First-principles data

Q: What does RPBE//rev-vdW-DF2 give for the reaction Mo(CO)6* → Mo(CO)5* + CO* on Mo(110) precovered with 9.1 CO per nm² (1.75 nm² cell) (remark: the reactant is unbound in this method, so this means little)?
A: The activation energy from the adsorbed reactant is 0.45 eV.

Task: estimate the r²SCAN+rVV10//rev-vdW-DF2 result for the bond scission of adsorbed CO2 that gives CO* and O* on ruthenium (0001) (remark: the same calculation in rev-vdW-DF2 missed its lab check).
Answer: activation energy from the adsorbed reactant 0.40 eV and apparent activation energy relative to the gas-phase reactant -0.34 eV

Task: estimate the r²SCAN+rVV10//rev-vdW-DF2 result for CO* dissociation to C* and O* on Mo3Si(110) terminated by Si (remark: the same calculation in rev-vdW-DF2 missed its lab check; a much lower path may exist).
Answer: activation energy from the adsorbed reactant 2.09 eV and apparent activation energy relative to the gas-phase reactant 0.37 eV

Task: estimate the RPBE//rev-vdW-DF2 result for Si2Cl6(ads) → 2 SiCl3(ads) on CoSi2(111) with Si termination (remark: only an estimate, as no saddle converged; the reactant is unbound in this method, so this means little).
Answer: activation energy from the adsorbed reactant 2.08 eV

Task: estimate the RPBE//rev-vdW-DF2 result for the reaction C2H2* → 2 CH* on Si-terminated C49-TiSi2(021) (axes a < c < b).
Answer: activation energy from the adsorbed reactant 0.77 eV and apparent activation energy relative to the gas-phase reactant -0.99 eV

Q: What does rev-vdW-DF2 give for the bond scission of adsorbed ZnF2 that gives ZnF* and F* on rhodium (111) (remark: this method missed its lab check)?
A: The activation energy from the adsorbed reactant is 0.14 eV and the apparent activation energy relative to the gas-phase reactant is -1.16 eV.

Task: estimate the rev-vdW-DF2 result for CH2CH(a) → CH2(a) + CH(a) on the tungsten (110) surface (remark: this method missed its lab check).
Answer: activation energy from the adsorbed reactant 0.86 eV

Task: estimate the rev-vdW-DF2 result for the decomposition of adsorbed SiI2OCH(CH2N(CH3)2)(CH3) to adsorbed SiIOCH(CH2N(CH3)2)(CH3) and adsorbed I over the Ni/Si-terminated (111) surface of NiSi (remark: this method missed its lab check).
Answer: activation energy from the adsorbed reactant 0.11 eV

Task: estimate the rev-vdW-DF2 result for the reaction Ni(cyclo[CCHCHCHCH])(Cp)* → Ni(Cp)* + cyclo[CCHCHCHCH]* on Al/Ni-terminated NiAl(110) (remark: this method missed its lab check; the saddle has no imaginary mode on a rigid slab).
Answer: activation energy from the adsorbed reactant 0.46 eV

Task: estimate the rev-vdW-DF2 result for the splitting of surface-bound Ta(HBr)NBr3 into surface-bound TaNBr3 and HBr on the nitrogen-terminated (10-11) face of the epsilon phase of TaN (remark: this method missed its lab check; the saddle has no imaginary mode on a rigid slab).
Answer: activation energy from the adsorbed reactant 0.56 eV

Task: estimate the RPBE//rev-vdW-DF2 result for the elementary step CHCHCHCHCCCHCH* → CHCHCCCHCH* + C2H2* on Si-terminated IrSi(011) (b < a < c setting).
Answer: activation energy from the adsorbed reactant 1.37 eV

Task: estimate the RPBE//rev-vdW-DF2 result for the bond scission of adsorbed AlHF that gives AlH* and F* on iridium (111) (remark: a bond is so stretched that an adsorbate may be little more than its pieces).
Answer: activation energy from the adsorbed reactant 2.60 eV

Q: What does r²SCAN+rVV10//rev-vdW-DF2 give for Al(CH3CH(CH2)CH3)2Cl → Al(CH3CH(CH2)CH3)2 + Cl (all species adsorbed, Al3Ta(110), Al termination) (remark: the same calculation in rev-vdW-DF2 missed its lab check; a pose with a barely broken bond is lower; the top lies below the separated reactants or products)?
A: The activation energy from the adsorbed reactant is 0.43 eV.

Task: estimate the r²SCAN+rVV10//rev-vdW-DF2 result for the reaction CH2CC* → CH2* + C2* on Cu(111) (remark: the same calculation in rev-vdW-DF2 missed its lab check).
Answer: activation energy from the adsorbed reactant 1.99 eV

Q: What does optB88-vdW//rev-vdW-DF2 give for SiIN(CH3)2_ads → SiN(CH3)2_ads + I_ads on silicon-terminated tetragonal MoSi2(112) (remark: the same calculation in rev-vdW-DF2 missed its lab check)?
A: The activation energy from the adsorbed reactant is 0.15 eV.

Q: What does RPBE//rev-vdW-DF2 give for the reaction Ru(EtCp)* → Ru(cyclo[C(CHCH3)CHCHCHCH])* + H* on Al-terminated RuAl(100)?
A: The activation energy from the adsorbed reactant is 1.30 eV.

Task: estimate the rev-vdW-DF2 result for the reaction cyclo[CH2CH2CH2CHCH2CH2CHCH]* → cod* + H* on Al-terminated θ-CuAl2(001) (cod: 1,5-cyclooctadiene) (remark: this method missed its lab check; the surface itself rearranges).
Answer: activation energy from the adsorbed reactant 1.18 eV

Q: What does RPBE//rev-vdW-DF2 give for CNH* → NH* + C* on Al/Ir-terminated IrAl(110)?
A: The activation energy from the adsorbed reactant is 2.33 eV.

Task: estimate the optB88-vdW//rev-vdW-DF2 result for the bond scission of adsorbed CH3CHCH2 that gives CH2CHCH2* and H* on nickel (111) (remark: the same calculation in rev-vdW-DF2 missed its lab check).
Answer: activation energy from the adsorbed reactant 0.53 eV and apparent activation energy relative to the gas-phase reactant -0.51 eV

Task: estimate the optB88-vdW//rev-vdW-DF2 result for the elementary step Mo(NH2)F5* → Mo(NH)F5* + H* on β-Mo2N(001) (Mo/N termination) (remark: the same calculation in rev-vdW-DF2 missed its lab check).
Answer: activation energy from the adsorbed reactant 1.26 eV

Task: estimate the RPBE//rev-vdW-DF2 result for CH3CH(CH2)CH3 ligand loss from Al(CH3CH(CH2)CH3)(Me-amd)* to give Al(Me-amd)* and CH3CH(CH2)CH3* on the Al/Rh termination of RhAl(110) (Me-amd: N,N'-dimethylacetamidinate).
Answer: activation energy from the adsorbed reactant 0.37 eV

Q: What does r²SCAN+rVV10//rev-vdW-DF2 give for HCN(ads) → CH(ads) + N(ads) on CoSi(100) with mixed Co/Si termination (remark: the same calculation in rev-vdW-DF2 missed its lab check; the slab's lower magnetic state isn't used)?
A: The activation energy from the adsorbed reactant is 1.29 eV and the apparent activation energy relative to the gas-phase reactant is -0.20 eV.

Q: What does rev-vdW-DF2 give for the surface step CH2NC(ads) → CH2(ads) + CN(ads) on CsCl-structured RuSi(110) with mixed Ru/Si termination (remark: this method missed its lab check)?
A: The activation energy from the adsorbed reactant is 0.96 eV.

Q: What does r²SCAN+rVV10//rev-vdW-DF2 give for the reaction CoCp(CO)* → Co(Cp)* + CO* on Al/Co-terminated CoAl(110) (remark: the same calculation in rev-vdW-DF2 missed its lab check; the energy of spin polarization is rev-vdW-DF2's; the slab's lower magnetic state isn't used)?
A: The activation energy from the adsorbed reactant is 0.28 eV.